Simulation summary

Formula & System & Functional & Remark & Result \\
\hline
adlayer of Cp on Si-terminated hexagonal MoSi2(10-11) & 1.78 nm² surface supercell & r²SCAN+rVV10//rev-vdW-DF2 & not checked against measurements; the surface itself rearranges & mean formation energy per adsorbate (2.2 per nm², against CH4(g) and H2(g)) 6.11 eV; mean formation energy per adsorbate (2.8 per nm², against CH4(g) and H2(g)) 6.24 eV; mean formation energy per adsorbate (3.4 per nm², against CH4(g) and H2(g)) 6.24 eV; mean formation energy per adsorbate (3.9 per nm², against CH4(g) and H2(g)) 6.34 eV; mean formation energy per adsorbate (4.5 per nm², against CH4(g) and H2(g)) 6.41 eV; mean formation energy per adsorbate (5.6 per nm², against CH4(g) and H2(g)) 6.91 eV \\
atomic fluorine adsorbed as a layer on Ni(111) & 0.85 nm² surface supercell & RPBE//rev-vdW-DF2 & not checked against measurements & mean formation energy per adsorbate (16.5 per nm², against F2(g)) -1.93 eV; mean formation energy per adsorbate (18.9 per nm², against F2(g)) -1.76 eV \\
atomic aluminum adsorbed as a layer on Ir(211) & 1.09 nm² surface supercell & rev-vdW-DF2 & not checked against measurements & mean formation energy per adsorbate (16.4 per nm², against Al(s)) -1.12 eV \\
atomic Ta adlayer on Al-terminated Al3Ta(110) & 1.4 nm² surface supercell & r²SCAN+rVV10//rev-vdW-DF2 & not checked against measurements; lies above a mixture of thinner and denser layers in rev-vdW-DF2 & mean formation energy per adsorbate (2.9 per nm², against Ta(s)) 1.32 eV; mean formation energy per adsorbate (4.3 per nm², against Ta(s)) 1.45 eV; mean formation energy per adsorbate (7.2 per nm², against Ta(s)) 1.14 eV; mean formation energy per adsorbate (8.6 per nm², against Ta(s)) 0.98 eV; mean formation energy per adsorbate (11.5 per nm², against Ta(s)) 0.97 eV; mean formation energy per adsorbate (12.9 per nm², against Ta(s)) 0.89 eV \\
adlayer of acac on Ni/Si-terminated NiSi(010) (axes b < a < c) & 1.16 nm² cell, acac: acetylacetonate & r²SCAN+rVV10//rev-vdW-DF2 & not checked against measurements & mean formation energy per adsorbate (0.9 per nm², against CH4(g), H2O(g) and H2(g)) 2.72 eV; mean formation energy per adsorbate (1.7 per nm², against CH4(g), H2O(g) and H2(g)) 2.86 eV; mean formation energy per adsorbate (2.6 per nm², against CH4(g), H2O(g) and H2(g)) 3.56 eV; mean formation energy per adsorbate (3.5 per nm², against CH4(g), H2O(g) and H2(g)) 4.26 eV; mean formation energy per adsorbate (4.3 per nm², against CH4(g), H2O(g) and H2(g)) 4.69 eV \\
adlayer of MoCp on Mo(110) & 1.75 nm² surface supercell & RPBE//rev-vdW-DF2 & not checked against measurements & mean formation energy per adsorbate (0.6 per nm², against Mo(s), CH4(g) and H2(g)) 6.11 eV; mean formation energy per adsorbate (1.7 per nm², against Mo(s), CH4(g) and H2(g)) 5.83 eV; mean formation energy per adsorbate (2.9 per nm², against Mo(s), CH4(g) and H2(g)) 6.19 eV; mean formation energy per adsorbate (3.4 per nm², against Mo(s), CH4(g) and H2(g)) 6.29 eV; mean formation energy per adsorbate (4.0 per nm², against Mo(s), CH4(g) and H2(g)) 6.41 eV \\
atomic nitrogen on the Si-terminated (011) face of IrSi (axes b < a < c) & 1.57 nm² surface supercell & optB88-vdW//rev-vdW-DF2 & not checked against measurements; the surface itself rearranges; at best metastable in rev-vdW-DF2; the thin slab's top layer has slid & mean formation energy per adsorbate (10.2 per nm², against N2(g)) 0.61 eV; mean formation energy per adsorbate (11.4 per nm², against N2(g)) 0.63 eV \\
CH adlayer on the Si-terminated PtSi(011) surface (axes b < a < c) & 1.58 nm² surface supercell & RPBE//rev-vdW-DF2 & not checked against measurements & mean formation energy per adsorbate (0.6 per nm², against CH4(g) and H2(g)) 2.36 eV \\